Calculated properties

Q: What does r2SCAN+rVV10 with HSE06 band edges give for R-3 ZnTiO<sub>3</sub>(0001) deposited on P6<sub>3</sub>/mmc BaAgP(0001)?
A: The valence band offset ΔE<sub>v</sub> (positive if lower in BaAgP) is -4.30 eV and the conduction band offset ΔE<sub>c</sub> (positive if lower in BaAgP) is -0.272 eV.

Q: What does r2SCAN+rVV10 with HSE06 band edges give for P-4m2 Ga<sub>2</sub>AsP(112) [zincblende (110)] deposited on Ia-3 Dy<sub>2</sub>O<sub>3</sub>(110) (remark: 4f levels left out)?
A: The valence band offset ΔE<sub>v</sub> (positive if lower in Dy<sub>2</sub>O<sub>3</sub>) is 3.44 eV and the conduction band offset ΔE<sub>c</sub> (positive if lower in Dy<sub>2</sub>O<sub>3</sub>) is -0.297 eV.

Task: estimate the r2SCAN+rVV10 with HSE06 band edges result for F-43m GaAs(110) deposited on I4/mmm Sr<sub>2</sub>ZnN<sub>2</sub>(001).
Answer: valence band offset ΔE<sub>v</sub> (positive if lower in Sr<sub>2</sub>ZnN<sub>2</sub>) -0.713 eV and conduction band offset ΔE<sub>c</sub> (positive if lower in Sr<sub>2</sub>ZnN<sub>2</sub>) -1.03 eV

Q: What does r2SCAN+rVV10 with HSE06 band edges give for P-4m2 InGaP<sub>2</sub>(100) [zincblende (110)] deposited on Pa-3 PtP<sub>2</sub>(100), coincidence cell 4?
A: The valence band offset ΔE<sub>v</sub> (positive if lower in PtP<sub>2</sub>) is -0.0432 eV and the conduction band offset ΔE<sub>c</sub> (positive if lower in PtP<sub>2</sub>) is -0.0200 eV.

Q: What does r2SCAN+rVV10 with HSE06 band edges give for P6<sub>3</sub>/mmc TlInS<sub>2</sub>(0001) deposited on P6<sub>3</sub>mc ZnO(0001)A?
A: The valence band offset ΔE<sub>v</sub> (positive if lower in ZnO) is 2.41 eV and the conduction band offset ΔE<sub>c</sub> (positive if lower in ZnO) is 0.674 eV.

Q: What does r2SCAN+rVV10 with HSE06 band edges give for Fm-3m NaCl(100) on Pnma CaTiO3(010)?
A: The valence band offset ΔE<sub>v</sub> (positive if lower in CaTiO<sub>3</sub>) is -0.153 eV and the conduction band offset ΔE<sub>c</sub> (positive if lower in CaTiO<sub>3</sub>) is 2.61 eV.

Task: estimate the r2SCAN+rVV10 with HSE06 band edges result for Pa-3 PtAs<sub>2</sub>(100) deposited on Fm-3m LiF(100), coincidence cell 2.
Answer: valence band offset ΔE<sub>v</sub> (positive if lower in LiF) 4.12 eV

Task: estimate the r2SCAN+rVV10 with HSE06 band edges result for P6<sub>3</sub>mc CdSe(0001)A deposited on R-3 NiTiO<sub>3</sub>(0001).
Answer: valence band offset ΔE<sub>v</sub> (positive if lower in NiTiO<sub>3</sub>) 1.74 eV and conduction band offset ΔE<sub>c</sub> (positive if lower in NiTiO<sub>3</sub>) -0.971 eV

Q: What does r2SCAN+rVV10 with HSE06 band edges give for Fm-3m KCl(100) on Pa-3 RuTe2(100)?
A: The valence band offset ΔE<sub>v</sub> (positive if lower in RuTe<sub>2</sub>) is -2.02 eV and the conduction band offset ΔE<sub>c</sub> (positive if lower in RuTe<sub>2</sub>) is 3.88 eV.

Q: What does r2SCAN+rVV10 with HSE06 band edges give for P4/nmm NaMgAs(001) deposited on Pm-3m SrTiO<sub>3</sub>(100)?
A: The valence band offset ΔE<sub>v</sub> (positive if lower in SrTiO<sub>3</sub>) is 3.17 eV and the conduction band offset ΔE<sub>c</sub> (positive if lower in SrTiO<sub>3</sub>) is 1.59 eV.

Task: estimate the r2SCAN+rVV10 with HSE06 band edges result for C2/m BaBiO<sub>3</sub>(111) deposited on P2<sub>1</sub>/c As<sub>2</sub>Se<sub>3</sub>(010).
Answer: valence band offset ΔE<sub>v</sub> (positive if lower in As<sub>2</sub>Se<sub>3</sub>) -0.149 eV and conduction band offset ΔE<sub>c</sub> (positive if lower in As<sub>2</sub>Se<sub>3</sub>) -1.53 eV

Q: What does r2SCAN+rVV10 with HSE06 band edges give for Fd-3m Ge(110) deposited on P4/nmm LaOF(100), coincidence cell 3?
A: The valence band offset ΔE<sub>v</sub> (positive if lower in LaOF) is 3.87 eV and the conduction band offset ΔE<sub>c</sub> (positive if lower in LaOF) is -1.85 eV.

Task: estimate the r2SCAN+rVV10 with HSE06 band edges result for Pca2<sub>1</sub> Bi<sub>2</sub>MoO<sub>6</sub>(110) deposited on P6<sub>3</sub>/mmc MoSe<sub>2</sub>(0001), coincidence cell 2.
Answer: valence band offset ΔE<sub>v</sub> (positive if lower in MoSe<sub>2</sub>) -1.53 eV and conduction band offset ΔE<sub>c</sub> (positive if lower in MoSe<sub>2</sub>) 0.119 eV

Task: estimate the r2SCAN+rVV10 with HSE06 band edges result for P2<sub>1</sub>/c LaTaO<sub>4</sub>(001) deposited on Pnma NaMgF<sub>3</sub>(001).
Answer: valence band offset ΔE<sub>v</sub> (positive if lower in NaMgF<sub>3</sub>) 3.22 eV and conduction band offset ΔE<sub>c</sub> (positive if lower in NaMgF<sub>3</sub>) -1.39 eV

Q: What does r2SCAN+rVV10 with HSE06 band edges give for P-3m1 Li<sub>2</sub>CeP<sub>2</sub>(0001) deposited on P2<sub>1</sub>/m V<sub>2</sub>O<sub>5</sub>(001)?
A: The valence band offset ΔE<sub>v</sub> (positive if lower in V<sub>2</sub>O<sub>5</sub>) is 2.15 eV and the conduction band offset ΔE<sub>c</sub> (positive if lower in V<sub>2</sub>O<sub>5</sub>) is 0.757 eV.

Task: estimate the r2SCAN+rVV10 with HSE06 band edges result for Pnma CaMnO3(001) on R3c BiAlO3(11-20).
Answer: valence band offset ΔE<sub>v</sub> (positive if lower in BiAlO<sub>3</sub>) -0.488 eV and conduction band offset ΔE<sub>c</sub> (positive if lower in BiAlO<sub>3</sub>) -2.26 eV

Q: What does r2SCAN+rVV10 with HSE06 band edges give for P4/mmm K<sub>2</sub>PdCl<sub>4</sub>(111) deposited on Fd-3m Si(100)?
A: The valence band offset ΔE<sub>v</sub> (positive if lower in Si) is -1.95 eV and the conduction band offset ΔE<sub>c</sub> (positive if lower in Si) is -0.0185 eV.

Task: estimate the r2SCAN+rVV10 with HSE06 band edges result for Fm-3m SnTe(100) deposited on P4<sub>2</sub>/mnm MgF<sub>2</sub>(100).
Answer: valence band offset ΔE<sub>v</sub> (positive if lower in MgF<sub>2</sub>) 7.18 eV and conduction band offset ΔE<sub>c</sub> (positive if lower in MgF<sub>2</sub>) -2.19 eV

Task: estimate the r2SCAN+rVV10 with HSE06 band edges result for P2/c YTaO<sub>4</sub>(11-1) deposited on I4/mmm Ca<sub>4</sub>Bi<sub>2</sub>O(001).
Answer: valence band offset ΔE<sub>v</sub> (positive if lower in Ca<sub>4</sub>Bi<sub>2</sub>O) -4.89 eV and conduction band offset ΔE<sub>c</sub> (positive if lower in Ca<sub>4</sub>Bi<sub>2</sub>O) -0.178 eV

Q: What does r2SCAN+rVV10 with HSE06 band edges give for P4/nmm CaHCl(001) deposited on I-42d CuInS<sub>2</sub>(110)?
A: The valence band offset ΔE<sub>v</sub> (positive if lower in CuInS<sub>2</sub>) is -1.76 eV and the conduction band offset ΔE<sub>c</sub> (positive if lower in CuInS<sub>2</sub>) is 1.97 eV.

Task: estimate the r2SCAN+rVV10 with HSE06 band edges result for P6<sub>3</sub>/mmc MoS<sub>2</sub>(0001) deposited on Pm-3m K<sub>3</sub>OI(100).
Answer: valence band offset ΔE<sub>v</sub> (positive if lower in K<sub>3</sub>OI) -0.427 eV and conduction band offset ΔE<sub>c</sub> (positive if lower in K<sub>3</sub>OI) -1.34 eV

Task: estimate the r2SCAN+rVV10 with HSE06 band edges result for P-3m1 SnSe<sub>2</sub>(0001) deposited on P-1 CaGe<sub>2</sub>O<sub>5</sub>(100).
Answer: valence band offset ΔE<sub>v</sub> (positive if lower in CaGe<sub>2</sub>O<sub>5</sub>) 2.19 eV and conduction band offset ΔE<sub>c</sub> (positive if lower in CaGe<sub>2</sub>O<sub>5</sub>) -1.22 eV

Task: estimate the r2SCAN+rVV10 with HSE06 band edges result for R-3m SmSI(0001) deposited on Fd-3m Ge(110), coincidence cell 2 (remark: 4f levels left out).
Answer: valence band offset ΔE<sub>v</sub> (positive if lower in Ge) -2.15 eV and conduction band offset ΔE<sub>c</sub> (positive if lower in Ge) 0.357 eV

Task: estimate the r2SCAN+rVV10 with HSE06 band edges result for P3<sub>1</sub>21 Se(10-10) deposited on F-43m AlSb(111)A, coincidence cell 2.
Answer: valence band offset ΔE<sub>v</sub> (positive if lower in AlSb) -0.257 eV and conduction band offset ΔE<sub>c</sub> (positive if lower in AlSb) -0.236 eV